| Crystal | Case | Theory | Remark | Solute binding energy relative to a substitutional site in bulk WSi₂, negative if bound [eV] |
|---|---|---|---|---|
| Cl_W at the (211) twin boundary in C11b WSi₂ | substituting on the most compressed W site, one solute atom per 0.85 nm² | r2SCAN | not checked against measurements | -1.39 |